First-principles data

Formula & System & Functional & Remark & Minimum E_seg with respect to an equivalent bulk NiAl site (negative if bound) [eV] \\
\hline
B interstitial at the Σ3 (112)[1-10] symmetric tilt grain boundary of CsCl-type NiAl & 1.24 solute atoms per nm² & DFT-PBEsol & not checked against measurements & -1.82 \\